CaHfV$_{2}$O$_{8}$ (space group I$\bar{4}$m2), Vac$_{V}^{0}$ (site 1 of 2), 36-atom supercell, referenced to the pure elements | optB88-vdW (remark: doubtful: it includes the strain energy of another functional's geometry) | formation energy: 13.07 eV
Ta$_{4}$InC$_{2}$As (space group P$\bar{6}$m2), V$_{As}^{0}$, 32-atom supercell, referenced to the pure elements | r²SCAN+SOC | formation energy: 2.16 eV
neptunium trihydride (space group P$\bar{3}$m1), N$_{i}^{0}$, H-rich limit, 48-atom supercell | r2SCAN (remark: doubtful: it includes the strain energy of another functional's geometry) | formation energy: -1.68 eV
Sc$_{3}$Pt$_{2}$Sn$_{3}$ (space group P31m), V$_{Sc}^{0}$, 24-atom supercell, referenced to the pure elements | PBEsol | formation energy: 2.63 eV
V$_{5}$P$_{3}$ (space group P6$_{3}$/mcm), Vac$_{V}^{0}$ (15-fold site), P-rich limit, 32-atom supercell | LDA (remark: doubtful: it includes the strain energy of another functional's geometry) | formation energy: 0.64 eV
MgCd3Zn2O6 (space group R3), neutral O vacancy (site 4 of 4), 24-atom cell, from the pure elements | PBEsol | formation energy: 2.52 eV
Sc$_{6}$GeSe$_{2}$S$_{3}$ (space group C2/m), V$_{Se}^{0}$, 36-atom supercell, referenced to the pure elements | OFR2 (remark: doubtful: it includes the strain energy of another functional's geometry) | formation energy: 3.94 eV
KNa$_{2}$YCl$_{6}$ (space group R3), Y$_{Na}^{0}$ (site 2 of 2), 30-atom supercell, referenced to the pure elements | AM05 (remark: doubtful: it includes the strain energy of another functional's geometry) | formation energy: 2.19 eV
Mg$_{2}$HgZn$_{3}$S$_{6}$ (space group Cm), V$_{Zn}^{0}$ (site 3 of 3), 36-atom supercell, referenced to the pure elements | PET-OMat-S (machine-learned potential) | formation energy: 3.65 eV
Ti$_{3}$Si (space group Pm$\bar{3}$n), V$_{Ti}^{0}$, Si-rich limit, 32-atom supercell | r2SCAN | formation energy: 0.83 eV
Sc$_{2}$Rh$_{6}$B (space group Fm$\bar{3}$m), Rh$_{Sc}^{0}$, 36-atom supercell, referenced to the pure elements | MACE-MPA-0 (machine-learned potential) | formation energy: 3.63 eV
BaPtCu (space group P$\bar{6}$m2), Pt$_{Cu}^{0}$, 24-atom supercell, referenced to the pure elements | PBEsol | formation energy: -0.62 eV